We ran GGA-PBEsol on D019 Mn<sub>3</sub>Ga (at 4 GPa) (remark: not the ground state) and found that its net magnetic moment μ is 0.74 μB per atom. In the lab, Mn3Ga (Ni3Sn type (D0_19), P63/mmc) at ambient pressure shows a saturation moment per atom of 0.015 μB (0 K, from saturation magnetization).
We ran r²SCAN on Co1 Cu2 Ni3 [P-3m1, trigonal] and found that its net magnetic moment μ is 0.63 μB per atom.
We ran HSE on Ce1 Ru2 Sb2 [I4/mmm, tetragonal] and found that its net magnetic moment μ is 0.19 μB per atom.
When Dy4 S2 Si1 Sn1 [I-4m2, tetragonal] is calculated with HSE, the net magnetic moment μ is 2.50 μB per atom.
We ran r²SCAN on Co1 Pd3 [P6<sub>3</sub>/mmc, hexagonal] and found that its net magnetic moment μ is 0.79 μB per atom. Experiment gives Co1 Pd3 (phase not stated) a saturation moment per atom of 0.85 μB (extrapolated to 0 K and infinite field, magnetic induction).
When Co1 Fe3 Ir1 Pd1 [P3m1, trigonal] is calculated with DFT-LDA, the net magnetic moment μ is 1.45 μB per atom.
We ran r²SCAN on CrSe [I-4m2] and found that its net magnetic moment μ is 0.00 μB per atom.
When Cr1 Nb1 Pt14 [P-1, triclinic] is calculated with GGA-PBEsol, the net magnetic moment μ is 0.11 μB per atom.
When strontium iron niobate [C2/m, monoclinic] is calculated with DFT-LDA (remark: not the ground state), the net magnetic moment μ is 0.42 μB per atom.
When PbMnWO6 [P312] (on the lattice of BaMnWO6) is calculated with GGA-PBEsol, the net magnetic moment μ is 0.33 μB per atom.
When Co1 Pd2 [Cmcm, orthorhombic] (90° spin spiral) is calculated with WC, the net magnetic moment μ is 0.00 μB per atom.
We ran r²SCAN on Hg1 Mn3 Se3 Te1 [P3m1, trigonal] (remark: not the ground state) and found that its net magnetic moment μ is 1.88 μB per atom.